Simulation summary

Crystal; Symmetry; Case; Functional; Remark; Result
amorphous In-Zn oxide (In:Zn = 2:1); -; "In atom (bonded to 6 O; 3.29 Å from the defect) at interstitial H (charge -1; as H on metal; nearest metals Zn at 1.7 Å, In at 2.0 Å, Zn at 2.5 Å, In at 3.1 Å and In at 3.3 Å)"; r2SCAN; "such values missed their lab check, which had only other elements; a learned potential made the glass; usually not the lowest form at this charge; includes a lasting rearrangement of the glass"; "quadrupole coupling C_Q of ¹¹⁵In -329 MHz; field-gradient asymmetry η 0.40"
amorphous In-Zn oxide (In:Zn = 1:2); -; O atom (bonded to 4 In at 2.08 to 2.35 Å), defect-free, quenched sample 5; r2SCAN; "such values missed their lab check; a learned potential made the glass"; "quadrupole coupling C_Q of ¹⁷O -2.27 MHz; field-gradient asymmetry η 0.37"
gas-phase protolysis TaH3Cp2 + CH3OH → TaH3(CH3O)Cp + CpH; -; -; transition-state theory with Eckart tunneling on PW6B95-D3(BJ)//ωB97X-D3(BJ); the same calculation in ωB97M-V missed its lab check on rates; "log10 of the rate constant in cm³ molecule⁻¹ s⁻¹ (100 °C, high-pressure limit) -33.8; log10 of the rate constant in cm³ molecule⁻¹ s⁻¹ (200 °C, high-pressure limit) -29.6; log10 of the rate constant in cm³ molecule⁻¹ s⁻¹ (300 °C, high-pressure limit) -26.8; log10 of the rate constant in cm³ molecule⁻¹ s⁻¹ (400 °C, high-pressure limit) -24.8"
alpha-cristobalite SiO2 (101) surface, single silanol coverage 4.9 /nm²; -; "reaction O-V(C5H5)* + H2O → O-V(OH)* + CpH (co-reactant's ligand exchange; following O-H* + VCp2 → O-V(C5H5)* + CpH; the grafted V is bonded to one O and one OH of the surface), surface cell area 1.63 nm²"; RPBE//r2SCAN+rVV10; "r2SCAN+rVV10 missed its lab check on barriers; a lower path may exist"; "activation barrier (from the adsorbed state) 1.23 eV; transition-state energy (relative to the separated reactants) 0.88 eV; reverse barrier (from an intermediate) 0.92 eV; overall barrier (largest rise from any state to a later one, desorption included) 1.23 eV"
gaseous Si(nBu)F2; -; name: butyldifluorosilicon; G0W0@ωB97X-D3(BJ)//ωB97X-D3(BJ); not checked against measurements; "binding energy of occupied level 19 (counted from the highest, with levels of like energy grouped) 19.8 eV; binding energy of occupied level 20 (counted from the highest, with levels of like energy grouped) 21.3 eV; binding energy of occupied level 21 (counted from the highest, with levels of like energy grouped) 23.8 eV; binding energy of occupied level 22 (counted from the highest, with levels of like energy grouped) 25.7 eV; binding energy of occupied level 23 (counted from the highest, with levels of like energy grouped) 37.1 eV"
H-Si(111) surface with each top Si atom singly terminated; -; etch step (*Si)SiBr3 + HF(g) → *SiH + SiBr3F(g) (HF breaking the last Si-Si back bond), 1.15 nm² supercell; RPBE//r2SCAN+rVV10; not checked against measurements; "adsorption energy before reaction (negative if bound) -0.03 eV; reaction energy (from the separated reactants to the separated products) -1.46 eV"
Nb3Al; Pm-3n; free-standing 0.98 nm thick (100) film, 7 atomic layers, both faces Al/Nb-terminated; PBEsol on rescaled r2SCAN geometries; this method missed its lab check on elements' work functions; work function 4.33 eV
amorphous In-Ga oxide (In:Ga = 3:1); -; "O atom (bonded to 4 In; 2.88 Å from the defect) at an O vacancy holding one H (charge +1; as H on metal; the missing O was bonded to 4 In; nearest metals In at 2.2 Å, In at 2.3 Å, In at 2.3 Å, In at 2.4 Å and In at 3.6 Å)"; r2SCAN; "such values missed their lab check; a learned potential made the glass"; "quadrupole coupling C_Q of ¹⁷O 1.90 MHz; field-gradient asymmetry η 0.41"
reaction W(C6H6)2(g) + 15/2 O2(g) → W(s) + C6H6(g) + 6 CO2(g) + 3 H2O(g); -; -; rev-vdW-DF2; this method missed its lab check, putting depositions too far uphill; "electronic reaction energy -33.34 eV; reaction free energy with each gas at 1 bar (200 °C) -34.06 eV; reaction free energy with each gas at 1 bar (300 °C) -34.26 eV; reaction free energy with each gas at 1 bar (400 °C) -34.47 eV"
W replacing Co at the Σ = 5 (310)[001] symmetrical tilt grain boundary in C1 (fluorite) CoSi2; -; segregant areal density 1.12 nm^-2; r2SCAN; "a lower structure may exist; a lower, rearranged form isn't counted"; "shortest W-Si distance 2.48 Å; shortest W-Co distance 2.77 Å; Bader charge of the W solute 0.35 e; expansion normal to the boundary, relative to the clean one 0.01 Å"
O interstitial close to the Si(111)/SiO2 interface; -; 0.9 Å into the Si from interface 1, bonded to 2 Si at charge 0, Fermi level at the VBM of Si, against O2 molecules; HISS; "one site in one model; the defect moves or rebonds away from this site; not checked against measurements"; formation energy (charge 0) -3.50 eV
initially bare amorphous HfO2, then modified (O replaced by 2 Br: 2.5 per nm²); -; recoil ejection of Hf from the surface, kick along the outward normal to the Hf atom, which has 3 Hf-O and 4 Hf-Br bonds to the surface and lies 1.62 Å below the highest atom, 1.19 nm² cell at 0 K, one trajectory after a recoil of 12.24 eV, the departing fragment being the kicked atoms with any ligands that hung on them, less any that have broken away; r2SCAN molecular dynamics; "may be off, as the trajectory didn't conserve energy well; a learned potential made the glass"; "magnetic moment within the departing fragment's atomic spheres (at 335.92 fs) 0.00 μB; magnetic moment within the departing fragment's atomic spheres (at 434.92 fs) 0.00 μB; magnetic moment within the departing fragment's atomic spheres (at 710.91 fs) 0.00 μB; magnetic moment within the departing fragment's atomic spheres (at 848.9 fs) 0.00 μB"
Ni(C2H5)Cl* dissociation to NiCl* + C2H5* on Ni2Al3(10-11)-Al; -; -; r2SCAN+rVV10//rev-vdW-DF2; the same calculation in rev-vdW-DF2 missed its lab check; activation barrier from the adsorbed reactant 0.57 eV
non-crystalline Ga-Zn oxide of metal composition Ga:Zn = 1:5; -; "O atom (bonded to 4 Zn; 3.70 Å from the defect) at an O vacancy holding two H (charge +2; as one H on metal and a hydroxyl; the missing O was bonded to 1 Ga and 3 Zn; nearest metals Ga at 1.7 Å, Zn at 2.1 Å, Zn at 2.1 Å, Zn at 2.3 Å and Zn at 3.4 Å)"; r2SCAN; "not checked against measurements; a learned potential made the glass; without the cell's charged background, about 0.2 eV higher per unit of positive charge; with the core hole its sign may differ"; "initial-state O 1s binding-energy shift (relative to its element's mean in the defect-free film) 0.43 eV; initial-state O 1s binding-energy shift (relative to the same atom without the defect) 0.14 eV"
BN; F-43m, No. 216; nearest-neighbor Mg_B–V_N pair, charge -2, atom: Mg with 3 N at 1.90 Å and 3 B at 2.03 to 2.32 Å, part of the defect; HSE06 ΔSCF on r2SCAN geometries; "such values missed their lab check, which had only other elements; the ground state's spin is unsure; the frozen core may make Mg's shifts 10 to 20% too large"; core-level Mg 2p binding-energy shift (relative to Mg on B's site at charge -1) 0.31 eV
Si diffusion along the Σ = 9 (114)[1-10] symmetric tilt boundary in body-centered cubic Mo; -; -; RPBE; "the same calculation in r2SCAN missed its lab check; may depend on the cell's width"; migration barrier of the Si interstitial or interstitialcy (along [22-1]) 2.89 eV
monoclinic ZrO2; -; nearest-neighbor N_O–Ti_Zr pair, charge +2, spin 1/2, on the O site with 3 Zr at a mean 2.09 Å, about C1 symmetry, nucleus: Ti with 6 O at 1.92 to 2.28 Å and 1 N at 2.02 Å, part of the defect, 2.02 Å from the atom with the most spin; r2SCAN on HSE06 geometries; not checked against measurements; quadrupole coupling eQVzz/h of ⁴⁷Ti -40.1 MHz
clean (111) surface of palladium; -; O atom (bonded to C, and to Pd of the surface) of intact adsorbed acetic acid, 0.95 nm⁻² coverage; PBEsol ΔSCF on r2SCAN+rVV10 geometries; -; core-level O 1s binding energy (from the Fermi level, calibrated to one measured line) 531.78 eV
gaseous SnFBr; -; name: bromofluorotin; binary-encounter-Bethe (BEB) theory on G0W0 levels//ωB97X-D3(BJ); not checked against measurements; "total electron-impact ionization cross section at 12 eV 0.568 Å²; total electron-impact ionization cross section at 15 eV 1.97 Å²; total electron-impact ionization cross section at 20 eV 4.24 Å²; total electron-impact ionization cross section at 30 eV 7.03 Å²; total electron-impact ionization cross section at 50 eV 8.99 Å²; total electron-impact ionization cross section at 70 eV 9.25 Å²"
α-AlF3(01-12) + 1 AlF3; -; ligand transfer F* + Hhfac → hfac* + HF, which hands hfac to the added Al atom (originally bonded to 5 F), surface unit cell of 1.92 nm²; r2SCAN+rVV10; -; "Bader charge of the reacting Al atom at the transition state 2.65 e; Bader charge of the reacting F atom at the transition state -0.78 e; Bader charge of the reacting H atom at the transition state 0.70 e; Bader charge of the reacting O atom at the transition state -1.33 e"
hafnium zirconium oxide HfZrO4; Pc, No. 7; nearest-neighbor Si_Hf–V_O pair, polar orthorhombic phase, Hf and Zr in alternate (001) planes, charge +1, spin 1/2, on the O site with 2 Hf and 2 Zr at a mean 2.19 Å, about C1 symmetry, nucleus: Zr with 6 O at 2.06 to 2.27 Å, 3.4 Å from the atom with the most spin; DD-PBE0 on HSE06 geometries; "hardly checked against measurements for such a metal; this charge is never the stable one; the orbital term is left out, and may be large; the isotropic part lacks core polarization"; axial ⁹¹Zr hyperfine coupling b (A∥ = a + 2b) -8.77 MHz
4H-SiC; P63mc; N on C's site next to S on C's site, 4H polytype, charge 0, spin 1/2, on the hexagonal site of C and the quasi-cubic site of C, about Cs symmetry, nucleus: S with 4 Si at 2.15 to 2.46 Å, part of the defect, 2.33 Å from the atom with the most spin; PBEsol on HSE06 geometries; "probably depends on the cell's size; the isotropic part lacks core polarization"; "isotropic ³³S hyperfine coupling a 30.5 MHz; axial ³³S hyperfine coupling b (A∥ = a + 2b) 1.34 MHz"
amorphous In-Zn oxide (In:Zn = 1:5); -; "O atom (bonded to 4 Zn; 3.86 Å from the defect) at an O vacancy (charge +2; the missing O was bonded to 4 Zn; nearest metals Zn at 1.9 Å, Zn at 2.2 Å, Zn at 2.5 Å, Zn at 2.5 Å and Zn at 3.3 Å)"; LAK on r2SCAN geometries; "such values missed their lab check; a learned potential made the glass"; quadrupole coupling C_Q of ¹⁷O 3.83 MHz
H3O⁺-assisted Si–O bond scission of Si(OH)F2-OH by aqueous HF; -; reactants plus 3 explicit H2O, preformed etchant complex conc. 1 M, associative mechanism; ωB97M-V/SMD//B3LYP-D4; this method missed its lab check; Gibbs energy of the product complex relative to the separated reactants (25 °C) 8.7 kJ/mol